First-principles data

When trigonal RbFeTeO6 in P312, No. 149 is calculated with r2SCAN+U, the mean Bader charge (Rb) is 0.92 e, the mean Bader charge (Fe) is 2.00 e, the mean Bader charge (Te) is 3.39 e and the mean Bader charge (O) is -1.05 e.

When tetragonal BaCuIn2Sn in I4mm, No. 107 is calculated with r²SCAN, the mean Bader charge (Ba) is 1.23 e, the mean Bader charge (Cu) is -0.45 e, the mean Bader charge (In) is -0.04 e and the mean Bader charge (Sn) is -0.71 e.

We ran r²SCAN on tetragonal Nb2Mn in I4/mmm, No. 139 and found that its mean Bader charge (Nb) is 0.37 e and its mean Bader charge (Mn) is -0.74 e.

When SrMgPt2In in I-4m2 is calculated with r²SCAN, the mean Bader charge (Sr) is 1.44 e, the mean Bader charge (Mg) is 1.56 e, the mean Bader charge (Pt) is -1.65 e and the mean Bader charge (In) is 0.29 e.

When orthorhombic Ba2MgIr4Ge4 in Cmcm, No. 63 is calculated with r²SCAN, the mean Bader charge (Ba) is 1.27 e, the mean Bader charge (Mg) is 1.54 e, the mean Bader charge (Ir) is -1.17 e and the mean Bader charge (Ge) is 0.15 e.

We ran r²SCAN on hexagonal Nd2Co7B3 in P6/mmm, No. 191 and found that its mean Bader charge (Nd) is 1.41 e, its mean Bader charge (Co) is -0.19 e and its mean Bader charge (B) is -0.51 e.

When trigonal CsLiPtBr6 in P312, No. 149 is calculated with r2SCAN+rVV10, the mean Bader charge (Cs) is 0.87 e, the mean Bader charge (Li) is 0.90 e, the mean Bader charge (Pt) is 0.70 e and the mean Bader charge (Br) is -0.41 e.

When tetragonal Mn4Pt15Sn in P4/mmm, No. 123 is calculated with r²SCAN, the mean Bader charge (Mn) is 1.13 e, the mean Bader charge (Pt) is -0.38 e and the mean Bader charge (Sn) is 1.24 e.

When trigonal RbNaUCl6 in P-31c, No. 163 is calculated with r2SCAN+U, the mean Bader charge (Rb) is 0.90 e, the mean Bader charge (Na) is 0.89 e, the mean Bader charge (U) is 2.45 e and the mean Bader charge (Cl) is -0.71 e.

We ran r²SCAN on cubic spinel zinc gallate and found that its mean Bader charge (Zn) is 1.34 e, its mean Bader charge (Ga) is 1.99 e and its mean Bader charge (O) is -1.33 e.

When cubic TiCrFeAl in F-43m, No. 216 is calculated with r²SCAN, the mean Bader charge (Ti) is 1.17 e, the mean Bader charge (Cr) is -0.40 e, the mean Bader charge (Fe) is -1.71 e and the mean Bader charge (Al) is 0.94 e.

When monoclinic HfZrTiNi2Pd2As4 in Pm, No. 6 is calculated with r²SCAN, the mean Bader charge (Hf) is 1.73 e, the mean Bader charge (Zr) is 1.69 e, the mean Bader charge (Ti) is 1.41 e, the mean Bader charge (Ni) is -0.13 e, the mean Bader charge (Pd) is -0.48 e and the mean Bader charge (As) is -0.90 e.

We ran r²SCAN on orthorhombic Ca4Ti3O10 in Pbca, No. 61 and found that its mean Bader charge (Ca) is 1.59 e, its mean Bader charge (Ti) is 2.33 e and its mean Bader charge (O) is -1.34 e.

When tetragonal Cs3Sr2F7 in I4/mmm, No. 139 is calculated with r²SCAN, the mean Bader charge (Cs) is 0.91 e, the mean Bader charge (Sr) is 1.69 e and the mean Bader charge (F) is -0.87 e.

When tetragonal Mg3Pd2Cu in P4/mmm, No. 123 is calculated with r²SCAN, the mean Bader charge (Mg) is 1.57 e, the mean Bader charge (Pd) is -1.65 e and the mean Bader charge (Cu) is -1.42 e.

We ran r²SCAN on cubic Zr3Cu3C in Fd-3m, No. 227 and found that its mean Bader charge (Zr) is 1.50 e, its mean Bader charge (Cu) is -0.75 e and its mean Bader charge (C) is -2.28 e.

We ran r2SCAN+rVV10 on C16H20Gd2O20S2 in P-1 and found that its mean Bader charge (Gd) is 2.32 e, its mean Bader charge (H) is 0.42 e, its mean Bader charge (C) is 0.40 e, its mean Bader charge (O) is -1.31 e and its mean Bader charge (S) is 3.39 e.

When Fe2Al9Si4O24 in C2/m is calculated with r2SCAN+U, the mean Bader charge (Fe) is 1.67 e, the mean Bader charge (Al) is 2.60 e, the mean Bader charge (Si) is 3.32 e and the mean Bader charge (O) is -1.67 e.

When trigonal AcCrPuO6 in P-31c, No. 163 is calculated with r2SCAN+U, the mean Bader charge (Cr) is 1.90 e, the mean Bader charge (Ac) is 2.41 e, the mean Bader charge (Pu) is 2.63 e and the mean Bader charge (O) is -1.16 e.

We ran r2SCAN+rVV10 on C13H13NO3S in P21 and found that its mean Bader charge (C) is 0.06 e, its mean Bader charge (H) is 0.10 e, its mean Bader charge (O) is -1.32 e, its mean Bader charge (N) is -1.40 e and its mean Bader charge (S) is 3.22 e.

We ran r2SCAN+rVV10 on monoclinic gold(III) bromide in P21/c, No. 14 and found that its mean Bader charge (Au) is 0.53 e and its mean Bader charge (Br) is -0.18 e.

We ran r2SCAN+rVV10 on Ca2SbS in R-3m and found that its mean Bader charge (Ca) is 1.45 e, its mean Bader charge (Sb) is -1.36 e and its mean Bader charge (S) is -1.54 e.

We ran r²SCAN on wurtzite lithium chloride and found that its mean Bader charge (Li) is 0.90 e and its mean Bader charge (Cl) is -0.90 e.

We ran r2SCAN+rVV10 on BaCa2MgSe4 in Cmcm and found that its mean Bader charge (Ba) is 1.47 e, its mean Bader charge (Ca) is 1.50 e, its mean Bader charge (Mg) is 1.64 e and its mean Bader charge (Se) is -1.53 e.

When rhombohedral Fr2HfTe3O12 in R-3m, No. 166 is calculated with r²SCAN, the mean Bader charge (Fr) is 0.93 e, the mean Bader charge (Hf) is 2.77 e, the mean Bader charge (Te) is 3.51 e and the mean Bader charge (O) is -1.26 e.

We ran r²SCAN on orthorhombic HfNb5 in Cmmm, No. 65 and found that its mean Bader charge (Hf) is 0.72 e and its mean Bader charge (Nb) is -0.14 e.

We ran r²SCAN on Nb6MoZn in I4/mmm and found that its mean Bader charge (Nb) is 0.22 e, its mean Bader charge (Mo) is -0.77 e and its mean Bader charge (Zn) is -0.56 e.

We ran r²SCAN on tetragonal V2Ru3Ga in P4/mmm, No. 123 and found that its mean Bader charge (V) is 1.17 e, its mean Bader charge (Ru) is -0.92 e and its mean Bader charge (Ga) is 0.44 e.

We ran r2SCAN+U on tetragonal Ba2CrSnO6 in I4/mmm, No. 139 and found that its mean Bader charge (Ba) is 1.58 e, its mean Bader charge (Cr) is 2.10 e, its mean Bader charge (Sn) is 2.55 e and its mean Bader charge (O) is -1.30 e.

When triclinic Ba3SrSb2O9 in P-1, No. 2 is calculated with r²SCAN, the mean Bader charge (Ba) is 1.62 e, the mean Bader charge (Sr) is 1.61 e, the mean Bader charge (Sb) is 2.97 e and the mean Bader charge (O) is -1.38 e.

When monoclinic lead hexaselenohypodiphosphate in P21/c, No. 14 is calculated with r2SCAN+rVV10, the mean Bader charge (Pb) is 1.04 e, the mean Bader charge (P) is 0.41 e and the mean Bader charge (Se) is -0.48 e.

When cubic YTaRu2 in Fm-3m, No. 225 is calculated with r²SCAN, the mean Bader charge (Y) is 1.56 e, the mean Bader charge (Ta) is 1.04 e and the mean Bader charge (Ru) is -1.30 e.